Computed values

| compound | symmetry | method | energy of formation [eV per atom] |
|---|---|---|---|
| Zr5FeAu2 | Pbam | r²SCAN | -0.31 |
| Ti3LiCs2F12 | R-3m, #166 | r²SCAN+U | -3.56 |
| AgPdScY | P4mm, #99 | r²SCAN | -0.58 |
| LuK3Si2O7 | P6_3/mmc, #194 | r²SCAN | -2.94 |